Calculated properties

Calculations on the KAgSb2S4 (1 0 0) surface [C2, monoclinic] (10.2 Å thick) with PBE+D3 yield an ionization energy of 4.9 eV.
Calculations on the beta-silicon nitride (0001) surface (5.8 Å thick) with GGA-PBE yield an ionization energy of 6.2 eV.
With AM05, we obtain for the chromium niobate (1 0 0) surface [I-4m2, tetragonal] (7.7 Å thick) an ionization energy of 4.8 eV.
With HSE06@PBE, we obtain for the silver indium sulfide (11-20) surface [R-3m, rhombohedral] (7.6 Å thick) an ionization energy of 7.2 eV.
With r²SCAN, we obtain for the (11-20) surface of TaWN2 [P3m1] (6.1 Å film) an ionization energy of 3.8 eV.
With GGA-PBE, we obtain for the rock-salt cesium iodide (0 0 1) surface (15.3 Å thick) an ionization energy of 5.4 eV. When CsI (Pm-3m) is measured, the ionisation energy is 6.4 eV (photoemission threshold).
With LDA, we obtain for the Cu2GaBSe4 (1 0 0) surface [I-4, tetragonal] (10.7 Å thick) an ionization energy of 5.5 eV.
With GGA-PBE, we obtain for the (100) surface of In3PAsSb [Imm2] (8.7 Å film) an ionization energy of 4.7 eV.
Calculations on the zinc-blende tin carbide (1 1 0) surface [F-43m, cubic] (H-capped slab of thickness 7.1 Å) with GGA-PBEsol yield an ionization energy of 4.6 eV.
Calculations on the (110) surface of stishovite (SiO2) [P42/mnm] (9.0 Å film) with RPBE yield an ionization energy of 7.6 eV. In the lab, SiO2 (amorphous) shows an ionisation energy of 9.4 eV.
With GGA-PBE, we obtain for the BiYO3 (11-20) surface [P3m1, trigonal] (5.6 Å thick) an ionization energy of 4.2 eV.
With GGA-PBE, we obtain for the InAlBi2 (11-20) surface [R-3m, rhombohedral] (4.3 Å thick) an ionization energy of 4.3 eV.